gaseous NiH(dmamp), name: (1-dimethylamino-2-methyl-2-propoxo)hydridonickel | G0W0@ωB97X-D3(BJ)//ωB97X-D3(BJ) (remark: not checked against measurements) | IE of occupied level 31, numbered from the top with degenerate levels merged: 15.2 eV | IE of occupied level 32, numbered from the top with degenerate levels merged: 15.3 eV | IE of occupied level 33, numbered from the top with degenerate levels merged: 16.6 eV | IE of occupied level 34, numbered from the top with degenerate levels merged: 16.7 eV | IE of occupied level 35, numbered from the top with degenerate levels merged: 17.1 eV | IE of occupied level 36, numbered from the top with degenerate levels merged: 18.2 eV
gaseous Ni(EtCp)2, name: bis(ethylcyclopentadienyl)nickel | G0W0@ωB97X-D3(BJ)//ωB97X-D3(BJ) (remark: not checked against measurements) | IE of occupied level 31, numbered from the top with degenerate levels merged: 17.8 eV | IE of occupied level 32, numbered from the top with degenerate levels merged: 20.3 eV | IE of occupied level 33, numbered from the top with degenerate levels merged: 22.1 eV | IE of occupied level 34, numbered from the top with degenerate levels merged: 24.5 eV | IE of occupied level 35, numbered from the top with degenerate levels merged: 26.8 eV